DFT results

magnesium ditelluride (MgTe2) in No. 58
functional: SCAN0
theoretical electronic band gap: 2.3 eV

Cu3PS4 in Pmn21, -1.5% biaxial strain in the (010) plane, other dimensions held
functional: B3PW91
theoretical electronic band gap: 2.7 eV